DFT results

r2SCAN+rVV10 predicts that In(101) bonded to W₂C(101) (ζ-Fe2N type) has an interfacial cleavage energy of 2.45 J/m^2, a work of adhesion (capped at twice the metal surface energy) of 1.03 J/m^2, an equilibrium contact angle of 0 deg and a separation between the metal and substrate slabs of 2.00 Å.